At the r²SCAN+rVV10 level, Sr(OH)F (space group Cm) shows a density of 4.21 g/cm³, an energy above competing phases of 46 meV/atom and a cohesive energy of 4.82 eV/atom.

According to r2SCAN, Co1 Fe5 Ga2 (space group Amm2) has a density of 8.19 g/cm³, an energy above competing phases of 58 meV/atom, a cohesive energy of 4.32 eV/atom and a states at Fermi level of 0.59 per eV per atom.

According to r2SCAN, As2 Ba1 O8 Zr1 (space group P-3m1) has a density of 4.28 g/cm³, an energy above competing phases of 20 meV/atom and a cohesive energy of 5.39 eV/atom.

At the PBE level, Ba2GdBiO6 (space group R-3) shows a density of 7.38 g/cm³, an energy above competing phases of -76 meV/atom and a cohesive energy of 5.26 eV/atom.

According to r²SCAN+rVV10, Ag1 Au1 Br3 Cl1 (space group Cc) has a density of 6.01 g/cm³, an energy above competing phases of -2 meV/atom and a cohesive energy of 2.49 eV/atom.

According to PBE, Fe2 Hf2 O11 Ta2 (space group P-1) has a density of 7.35 g/cm³, an energy above competing phases of 67 meV/atom and a cohesive energy of 6.89 eV/atom.

At the r²SCAN+U+rVV10 level, CrBr2 (space group I41/a) shows a density of 4.36 g/cm³ and an energy above competing phases of 14 meV/atom. Experimentally, CrBr2 (monoclinic, C2/m) has a density of 4.356 g/cm³ (directly observed density).

At the PBE level, Gd2 Pd1 Zn1 (space group Fm-3m) shows a density of 8.79 g/cm³, an energy above competing phases of 32 meV/atom, a cohesive energy of 3.63 eV/atom and a states at Fermi level of 0.59 per eV per atom.

According to r²SCAN+rVV10, Ag1 Sc1 Se2 (space group Pnma) has a density of 6.02 g/cm³, an energy above competing phases of 22 meV/atom and a cohesive energy of 4.46 eV/atom. When Ag1 Sc1 Se2 (orthorhombic, AgErSe2 type, P212121) is measured, the density is 5.33 g/cm³ (X-ray density).

At the PBE level, Br1 Mn2 Ni1 O4 (space group P4/nmm) shows a density of 3.99 g/cm³, a cohesive energy of 4.46 eV/atom and a states at Fermi level of 0.11 per eV per atom.

According to r2SCAN, Hf4 La1 Zn8 (space group P6/mmm) has a density of 9.80 g/cm³, a cohesive energy of 3.44 eV/atom and a states at Fermi level of 0.70 per eV per atom.

According to r2SCAN, Ba1 O8 Pb2 V2 (space group R-3m) has a density of 6.72 g/cm³ and a cohesive energy of 5.48 eV/atom.

According to r²SCAN+rVV10, Cs2Pd3Se4 (space group Fmmm) has a density of 5.89 g/cm³, an energy above competing phases of -77 meV/atom and a cohesive energy of 3.71 eV/atom.

At the r²SCAN+rVV10 level, Ag1 Gd3 O5 (space group R3m) shows a density of 7.76 g/cm³, an energy above competing phases of 74 meV/atom and a cohesive energy of 6.47 eV/atom.

According to PBE, B2 F7 K1 (space group C2) has a density of 1.61 g/cm³, an energy above competing phases of 7 meV/atom and a cohesive energy of 5.08 eV/atom.

At the r²SCAN+rVV10 level, rock-salt ScSe (space group Fm-3m) shows a density of 5.11 g/cm³, a cohesive energy of 5.29 eV/atom and a states at Fermi level of 0.585 per eV per atom.